* KAlF4 [P21/c]: DFT (r2SCAN) energy relative to the most stable decomposition products -5 meV atom⁻¹
* Pd4PbSb2As [Imm2]: r2SCAN+rVV10 electric field gradient Vzz at the As site -3.80 10²¹ V/m², EFG asymmetry parameter η at As 0.86, ν_NQR(⁷⁵As) 16.0 MHz, CQ(⁷⁵As) 28.6 MHz
* Ga2SiF6 [Fm-3m]: r2SCAN+rVV10 E_f -2.63 eV atom⁻¹
* BaHg2 [P6/mmm]: DFT (r2SCAN) room-temperature resistivity 48.1 micro-ohm cm
* K2NaLi2Bi4 [I4/mmm]: r2SCAN+rVV10 magnetic moment per atom 0.00 Bohr magnetons per atom
* cubic perovskite CaSnO3: DFT (r2SCAN) D_calc 5.30 g cm⁻³, atomization energy per atom 5.10 eV atom⁻¹; vs observed: CaSnO3 (perovskite type, Pnma): density 5.572 g/cm³ (X-ray cell volume)
* Ca2In5Si [P4/mmm]: r2SCAN, for the best-conducting or the mean polarisation Epl of the lowest plasmon mode (best-conducting or average polarization) 12.06 eV
* LaZrOS2 [Pnma]: r2SCAN+rVV10 V/N 19.1 Å³/atom